Calculated properties

Within r2SCAN with HSE06 band edges, antisite lanthanum on the niobium sublattice in Ca2 La1 Nb1 O6 [Pc, #7] (growth conditions giving the lowest defect formation energy) is found to have a defect formation energy ΔHD,q (q = +2, EF = EV) of 2.11 eV, a defect formation energy ΔHD,q (q = -1, EF = EV) of 6.01 eV and a defect formation energy ΔHD,q (q = -2, EF = EV) of 7.70 eV.
Within r2SCAN with HSE06 band edges, antisite tungsten on the tellurium sublattice in Ba1 O9 Te1 W2 [P21, #4] (growth conditions giving the lowest defect formation energy) is found to have a defect formation energy at mid-gap of 1.66 eV.
Within r²SCAN, FeNi5Ir2 [Pbam] is found to have a Vzz(Ir) of -1.13 ×10²¹ V/m², a η of the EFG at Ir of 0.81, an abs(CQ) for Ir of 22.3 MHz and a max. NQR freq. (Ir) of 12.3 MHz.
Within HSE06 + SOC, conduction electrons in Na5 Np1 O6 [C2/m, #12] (remark: The electrons are so heavy that they may hop rather than move in bands, which the calculation assumes) is found to have a 900 K Seebeck coefficient when doped to 1e+18 carriers per cubic centimeter of -826 μV K⁻¹, a 900 K Seebeck coefficient when doped to 1e+19 carriers per cubic centimeter of -628 μV K⁻¹, a 900 K Seebeck coefficient when doped to 1e+20 carriers per cubic centimeter of -429 μV K⁻¹ and a 900 K Seebeck coefficient when doped to 1e+21 carriers per cubic centimeter of -226 μV K⁻¹.
The 193Ir Mössbauer parameters of Ca4 Ir1 Pd1 [C2/c, #15] was studied in r²SCAN, where its nuclear quadrupole splitting of Ir equals -4.99 mm/s, its Vzz(Ir) equals -32.1 ×10²¹ V/m² and its η of the EFG at Ir equals 0.23.
Within HSE06 + SOC, Co1 Cu1 S4 Zr1 [Imma, #74] is found to have an electrical conductivity per relaxation time σ/τ of the undoped material at 600 K of 0.0013 ×10¹⁸ per Ω m s and an electrical conductivity per relaxation time σ/τ of the undoped material at 900 K of 0.045 ×10¹⁸ per Ω m s.
B2 Bi1 Ca1 O6 [R-3, #148] was studied in r²SCAN, where its cell volume per atom equals 12.2 Å³ per atom.
Within r²SCAN, the 193Ir Mössbauer parameters of As2 Ir1 Rh1 Sr1 [I-4m2, #119] is found to have a nuclear quadrupole splitting of Ir of 0.41 mm/s, a Vzz(Ir) of 2.67 ×10²¹ V/m² and a η of the EFG at Ir of 0.00.
Within r2SCAN + SOC, Fe1 Pd9 Ti2 [P4/mmm, #123] is found to have a m_orb(Fe) for M ∥ a of 0.057 μ_B and an orbital magnetic moment of iron with spins along c of 0.057 μ_B.
Within r²SCAN, Ca2 Co2 Ga3 [C2/m, #12] is found to have a stiffness matrix element C25 of 12.6 GPa.
Within r2SCAN+rVV10 with HSE06 band edges, cubic PbSe(110) on top of orthorhombic Si2CN4(100) (remark: this method missed its lab check) is found to have a conduction-band offset (PbSe minus Si2CN4) of -3.45 eV.
Within r2SCAN + SOC, Mn1 Pd15 Ti4 [P4/mmm, #123] is found to have an orbital magnetic moment of manganese with spins along c of 0.013 μ_B and a m_orb(Mn) for M ∥ a of 0.013 μ_B.